Calculated properties

Crystal	System	Theory	Remark	Result
amorphous indium gallium zinc oxide with an atomic ratio of In:Ga:Zn = 1:3:2	O atom (bonded to 1 In and 2 Ga; 2.43 Å from the defect) at interstitial H (charge -1; as a hydroxyl; nearest metals Ga at 2.4 Å, Ga at 2.7 Å, Ga at 2.7 Å, In at 2.7 Å and In at 2.8 Å)	DFT-r2SCAN	not checked against measurements; a learned potential made the glass; metals trap two of the electrons, and in HSE06 such forms are almost never as stable as charge +1; without the cell's charged background, about 0.2 eV higher per unit of positive charge; with the core hole its sign may differ	O 1s XPS binding energy shift (initial-state approximation) referenced to the mean of all O sites in the defect-free film -0.31 eV; initial-state contribution to the O 1s binding energy shift, referenced to the same atom with no defect present -0.57 eV
HfO2(001) (monoclinic, hydroxylated, bridging OH at 7.6 nm⁻²)	O atom (bonded to 2 H, and to Hf of the surface; donating 2 H bonds to O) of intact adsorbed H2O, coverage 0.95 per nm²	r2SCAN ΔSCF on r2SCAN+rVV10 geometries	not checked against measurements	oxygen 1s core-electron binding energy shift (ΔCEBE) from O bonded to 2 H in gaseous H2O -0.96 eV; initial-state contribution to the O 1s core-level shift relative to O bonded to 2 H in gas-phase H2O 1.35 eV; final-state relaxation contribution to the O 1s chemical shift from oxygen bonded to 2 hydrogen atoms in the free H2O molecule -2.31 eV
gas-phase reaction SiH2Cl2 + CH3CH2OH → SiH2ClOCH2CH3 + HCl	-	transition-state theory with Eckart tunneling on PW6B95-D3(BJ)//ωB97X-D3(BJ)	the same calculation in ωB97M-V missed its lab check on rates; part of the path wasn't followed, so the barrier may be higher	log10 of the high-pressure-limit rate constant (cm³ molecule⁻¹ s⁻¹) at 100 °C -19.7; log10 of the high-pressure-limit rate constant (cm³ molecule⁻¹ s⁻¹) at 200 °C -18.7; log10 of the high-pressure-limit rate constant (cm³ molecule⁻¹ s⁻¹) at 300 °C -18.0; log10 of the high-pressure-limit rate constant (cm³ molecule⁻¹ s⁻¹) at 400 °C -17.5
Si3H8* → SiH3SiH2SiH2* + H* on the Si-terminated tetragonal MoSi2(112) surface with 1.8 C6H6/nm² preadsorbed	1.65 nm² cell	harmonic transition-state theory on optB88-vdW//rev-vdW-DF2	the same calculation in rev-vdW-DF2 missed its lab check on clean surfaces' barriers; an adsorbed state may be short-lived	log10 of the site-normalized backward rate constant in s⁻¹ at unit coverages, 300 °C 0.2
a 6-layer stack of BN in Ab Ca Ab Bc Ca Ab stacking	sites lettered from the bottom, anions in capitals	optB86b-vdW	not checked against measurements	a (fixed at the monolayer value) 2.510 angstrom; electrostatic potential step Δφ across the slab (vacuum above minus below) 438.2 mV; P_2D (out of plane, positive upward) 3.88 pC/m
polar orthorhombic (Pca21) HfO2 with Al on 3.12% of the cation sites and P on 3.12% of the cation sites	stress-free, one quasi-random Hf30AlPO64 cell, uniform polarization reversal with the polar and spacer layers swapping roles	DFT-r2SCAN	not checked against measurements; a more distorted form of the stress-free polar phase is lower; another path to the same state is lower	transition-state energy for polarization switching, relative to the initial polar state 33.7 meV per formula unit
otherwise bare Ge(001)-(2×1)	reaction SH* → S* + H* (decomposition of an adsorbed fragment; the group's H moves to a surface Ge atom that is two bonds from its site, and its S atom bonds to a surface Ge atom that is bonded to its site) at the two atoms of one dimer (Ge-SH and Ge-H), 2.56 nm² cell	transition-state theory on HSE06-D3(BJ)//r2SCAN+rVV10	r2SCAN+rVV10 missed its lab check on barriers; may be too high, as neighbouring dimers tilt alike at a saddle	lg(k/s⁻¹) at 300 °C 1.4; lg(k/s⁻¹) at 400 °C 3.0; lg(k/s⁻¹) at 500 °C 4.2
thermal ALD of Mo2N on Mo/N-terminated β-Mo2N(001) from MoO2Br2, then NH3, then H2	doses: 10 Pa for 2 s then 100 Pa for 10 s then 100 Pa for 10 s, with 5 s purges	a mean-field microkinetic model on RPBE//rev-vdW-DF2 (worse than guessing on published processes)	this model missed its lab check; the model lacks some of a nitride's states, so a lack of growth may be false; saturation is unsure, as dense layers rebuild the surface; no growth of Mo2N; that may be false, as this functional puts deposition too far uphill	net areal density of Mo atoms added per cycle at 400 °C 0.086 atoms/nm²; net areal density of N atoms added per cycle at 400 °C 0.084 atoms/nm²
cubic yttrium(III) oxide	O-Hf pair (O_i–Hf_Y), charge -2, C1 symmetry, atom: the defect's O, with 1 Hf, 3 Y and 6 O as neighbours	DFT-r2SCAN	-	Einstein frequency along the stiffest axis (all other atoms fixed) 559 1/cm; single-atom vibrational frequency along the axis of intermediate stiffness with all other atoms frozen 503 1/cm; ν̃_E (softest axis, all other atoms fixed) 423 1/cm
otherwise clean Si(111)-2×2 with adatoms	band of the Ge-H stretch of GeH bonded to three Si (one mode per cell) at the reacting site before the step Cl* + H* → HCl(g) (at an adatom and the nearest rest atom (Si-Cl and Ge-H)), 1.5 nm² cell	DFT-PBEsol	not checked against measurements; rough, from few k-points	absolute IR intensity A per cell (E ∥ surface, both directions summed) 0.1 km/mol
the reaction Al(N(CH3)2)(EtCp)* → Al(EtCp)* + N(CH3)2* on Al-terminated NiAl(100)	-	rev-vdW-DF2	this method missed its lab check; an adsorbate's ring lies on the surface, and has nearly left its metal	activation barrier relative to the adsorbed reactant 1.05 eV
Ru GB diffusion in fcc Cu (along the Σ3(111)[1-10] STGB)	-	DFT-PBEsol	the same calculation in r2SCAN missed its lab check	diffusion barrier of the Ru_CuV_Cu pair along [1-10] 1.23 eV; diffusion barrier of the Ru_CuV_Cu pair along [11-2] 1.23 eV
surface reaction CH2C(O)CHC(CH2)O(ads) + O(ads) → CH2C(O)CHC(CH)O(ads) + OH(ads) on Ir(100)	-	harmonic transition-state theory on r2SCAN+rVV10//rev-vdW-DF2	the same calculation in rev-vdW-DF2 missed its lab check on barriers	lg(kf/s⁻¹) at 200 °C, site-normalised, unit coverages 1.7; lg(kf/s⁻¹) at 300 °C, site-normalised, unit coverages 3.6; lg(kf/s⁻¹) at 400 °C, site-normalised, unit coverages 5.0; log10 of the site-normalized backward rate constant in s⁻¹ at unit coverages, 300 °C 2.4
SiH2I2 adsorbed on Co/Si-terminated CoSi(100) precovered with 3.4 CO per nm²	1.17 nm² cell	rev-vdW-DF2	an adsorbed state may be short-lived	q_ads (Bader) -0.04 e; work function shift upon adsorption -0.04 eV; highest harmonic vibrational frequency of the adsorbate 2114 1/cm
3-atom zinc nucleus on α-cristobalite SiO2(101) bearing 4.9 single (non-geminal) silanols per nm²	lowest flat-lying form	r2SCAN+rVV10	-	shortest Zn-Zn distance in the cluster 2.67 angstrom; shortest bond length to surface H 2.80 angstrom; Bader charge transfer from the cluster to the support (positive when the cluster loses electrons) 0.13 e; cluster net spin magnetic moment from Hirshfeld analysis 0.0 μ_B; E_adh, frozen free-cluster reference (positive = bound) 0.49 eV
monolayer PtSe2 on a polar monolayer of α-In2Se3-type In2Te3	2×2 on √3×√3 cells, rotated by 30°, the polar layer strained to fit, the polar layer's dipole away from PtSe2, which lies on its sixfold side	HSE06 on r2SCAN+rVV10 geometries	not checked against measurements	valence band maximum relative to the vacuum above (at 0.40 of the way from Γ to K in the supercell's folded zone) -5.920 eV; VBM weight on layer 1 from the bottom 100 %; VBM weight on layer 2 from the bottom 0.00 %; E_CBM − E_vac(above) at M of the supercell's folded zone -4.728 eV; fraction of the CBM probability density in layer 1 from the bottom 92 %; fraction of the CBM probability density in layer 2 from the bottom 8 %
amorphous InGaZnO4 (cooled at 3 K/ps)	O atom (bonded to 1 In, 1 Ga and 2 Zn; 3.75 Å from the defect) at interstitial H (charge -1; as H on metal; nearest metals In at 1.8 Å, Zn at 2.5 Å, Ga at 2.9 Å, In at 3.1 Å and Ga at 3.1 Å)	LAK on r2SCAN geometries	such values missed their lab check; a learned potential made the glass; usually not the lowest form at this charge; includes a lasting rearrangement of the glass; the sign means little, as η is near 1	oxygen-17 quadrupolar coupling C_Q -3.04 MHz
Si(110)/SiO2 system	Si dangling bond (backed by three Si, a centre of the Pb family) with added F near the interface, 0.9 Å into the Si from interface 2	HISS	one site in one model; the site was built around H, so may be tight; a lower structure may be missing; not checked against measurements	ΔE_rxn for passivation (ref. molecular F2, EF at Si midgap, neg. = exothermic) -4.76 eV; passivation reaction energy ΔEr (products minus reactants, HF source, 1/2 H2 by-product, EF at mid-gap of Si) -1.72 eV
bare α-Al2O3(0001)	surface Al atom (bonded to 3 O, and to I of the adsorbate; 0.4 Å above the adsorbate-free surface's top heavy atom; one of 3 alike) beside intact adsorbed TiI4, coverage 0.73 per nm²	r2SCAN on r2SCAN+rVV10 geometries	partly dissociated, with a bond stretched by over 18%; at best metastable, as a reacted form is lower	net Bader charge of the aluminum atom in the ground state 2.43 e; q_Bader(Al) with the core hole (hole charge included) 2.62 e; range (max − min) of Al 2p3/2 shifts over like atoms in the initial-state approximation 0.16 eV
reaction Co(iPr-dad)2(g) + 4 SiH3Cl(g) → CoSi2(s) + 2 CH3CCH(g) + 2 SiCl2(g) + 3 C2H4(g) + 4 HCN(g) + 10 H2(g)	iPr-dad: 1,4-diisopropyl-1,4-diazabutadiene	ωB97M-V with measured sublimation enthalpies and rev-vdW-DF2's formation energy of the solid	this method missed its lab check	ΔH_298K for the reaction 12.47 eV
SiH2I adsorbate on RuSi(110) in the CsCl structure, terminated by both Ru and Si, carrying 7.2 preadsorbed Cl per nm²	0.97 nm² cell	rev-vdW-DF2	the surface itself rearranges; the layer rearranges into a higher form than its reference, and a lower one may exist	shortest interfacial Si–Ru bond, adsorbate Si to surface Ru 2.42 angstrom; shortest Si_ads–Si_surf distance 2.87 angstrom; shortest interfacial H–Ru bond, adsorbate H to surface Ru 1.75 angstrom; longest intra-adsorbate Si-H bond length 1.69 angstrom; length of the Si–I bond in the adsorbed state 2.48 angstrom
gas-phase dissociation LaCl2(NHtBu)⁻ → LaCl2⁻ + NHtBu	-	ωB97M-V//ωB97X-D3(BJ)	not checked against measurements	energy change on dissociation at 0 K 3.67 eV
TiBr4/Si2H6 thermal ALD of TiSi2 on Si/Ti-terminated C54-TiSi2(131) (a < b < c axes)	doses: 10 Pa for 2 s then 100 Pa for 10 s, with 5 s purges	a mean-field microkinetic model on r2SCAN+rVV10//rev-vdW-DF2 (worse than guessing on published processes)	this model missed its lab check; some by-products' volatility is assumed; saturation is unsure, as dense layers rebuild the surface; no growth of TiSi2; that may be false, as this functional puts deposition too far uphill	net areal density of Si atoms added per cycle at 400 °C -0.014 atoms/nm²; net areal density of Ti atoms added per cycle at 400 °C -0.0070 atoms/nm²
clean Si0.5Ge0.5(100)-p(2×2) surface with buckled dimers	one impact of a neutral 50 eV Ar atom, incident along the normal, on a line that passes 0.80 Å from Ge at the top and 1.81 Å from Ge 1.5 Å below the top, slab at 0 K	r2SCAN+rVV10 on r2SCAN geometries	not checked against measurements; not converged with the k-mesh; one trajectory, not a mean	energy of the relaxed post-impact slab and all outgoing species at rest, relative to the initial slab plus the isolated projectile 12.86 eV